DFT results

* Np2O3Cl4 [P-1]: HSE06 calculated band gap Eg 2.41 eV
* BrClHg₂P [C2/m, No. 12]: r²SCAN+rVV10 calculated band gap Eg 1.56 eV
* As₆Ga₂Mg₅ [Pbam, No. 55]: HSE06 calculated band gap Eg 0.10 eV
* C₁₆H₃₂N₆NiO₁₄ [P1̄, No. 2]: HSE06 calculated band gap Eg 4.21 eV
* Ag₂Br₆CaRb₂ [C2/m, No. 12]: HSE06 calculated band gap Eg 3.75 eV
* Al(SeO₃)₂·2H₂O [P2₁/c, No. 14]: HSE06 calculated band gap Eg 0.00 eV
* Au₆Ge₂Zn [C2/m, No. 12]: HSE06 calculated band gap Eg 0.00 eV
* O₅Te₂ [P2₁, No. 4]: HSE06 calculated band gap Eg 3.17 eV
* CaGa₄O₇ [Pmn2₁, No. 31]: HSE06 calculated band gap Eg 4.47 eV
* CoF₆Fr₂Na [C2/m, No. 12]: HSE06 calculated band gap Eg 3.97 eV
* Li4FeCr3O8 [C2/m]: HSE06 calculated band gap Eg 3.50 eV
* Ce₂K₃LiS₆ [C2/m, No. 12]: HSE06 calculated band gap Eg 2.49 eV
* Ca₃S₈Sr₃Ti [R3̄m, No. 166]: r²SCAN+rVV10 calculated band gap Eg 1.75 eV
* mullite-type Al₄Bi₂O₉: GW (G₀W₀@r²SCAN) calculated band gap Eg 4.87 eV
* Be₂CdF₈Rb [C2/m, No. 12]: r2SCAN calculated band gap Eg 1.26 eV
* CsPuS₄Si [P1̄, No. 2]: r²SCAN+rVV10 calculated band gap Eg 0.83 eV
* GeNa₂O₄Yb [I4̄2m, No. 121]: HSE06 calculated band gap Eg 1.02 eV
* HoSe₂ [P4/nmm, No. 129]: r2SCAN (remark: 4f levels left out) calculated band gap Eg 0.00 eV
* AsCoSn [Pmn2₁, No. 31]: HSE06 calculated band gap Eg 0.00 eV
* Br₂HgO₂Ra₂ [C2/m, No. 12]: HSE06 calculated band gap Eg 4.58 eV
* GeSi₃Ti₂ [C222₁, No. 20]: HSE06 calculated band gap Eg 0.00 eV
* BaRb₂Se₄U [P2/m, No. 10]: r²SCAN+rVV10 calculated band gap Eg 0.54 eV
* B₄Fr₂O₉Si [C2, No. 5]: r2SCAN calculated band gap Eg 5.01 eV
* CaCu₉Sn₄ [I4/mcm, No. 140]: r2SCAN calculated band gap Eg 0.00 eV
* CaO₃Sr₂ [P3̄m1, No. 164]: HSE06 calculated band gap Eg 4.87 eV
* NiPuRbSe₃ [P2₁/m, No. 11]: HSE06 calculated band gap Eg 0.00 eV
* Br₄LiTl [I4̄, No. 82]: r²SCAN+rVV10 calculated band gap Eg 2.08 eV
* Ho2Co3Ga9 [Cmcm]: r2SCAN (remark: 4f levels left out) calculated band gap Eg 0.00 eV
* BrClF₈Rb₂ [Immm, No. 71]: HSE06 calculated band gap Eg 5.08 eV
* F₆Na₂NiPb [C2/m, No. 12]: HSE06 calculated band gap Eg 5.52 eV
* GeSc₆Se₃Te₂ [C2/m, No. 12]: HSE06 calculated band gap Eg 0.00 eV
* PSeY [P2₁/m, No. 11]: HSE06 calculated band gap Eg 0.00 eV